Calculated properties

[DFT-PBEsol] germanium-I, -0.75% (001) biaxial strain: transverse speed of sound in a polycrystal = 3.024 km/s, elastic Debye temperature = 352.4 K [observed: unstrained Ge (Fd-3m): transverse speed of sound 3.1 km/s (293 K); unstrained Ge (diamond type, Fd-3m): Debye temperature 360 K]